BH3 adsorbed on amorphous SiO2 with 4.1 OH per nm², coverage 0.69 per nm², intact; r2SCAN+rVV10 (remark: this method missed its lab check; one small patch, and a learned potential made the glass; counts from the monomer, though the vapour can be largely dimers; the surface is metastable, as it has a lower form; at best metastable, as a reacted form is lower in r2SCAN+rVV10); adsorption energy (negative if bound) -1.03 eV